Simulation summary

With DFT-r2SCAN, we obtain for Y<sub>7</sub>CoSe<sub>5</sub> (space group Cmc2<sub>1</sub>, #36) a states at the Fermi level of 0.40 per eV per atom. Calculations on AgV<sub>6</sub>O<sub>15</sub> (space group P-1, #2) with r²SCAN+U yield a nearest neighbours (V–O) of 1.58 Å and a nearest neighbours (Ag–O) of 2.40 Å.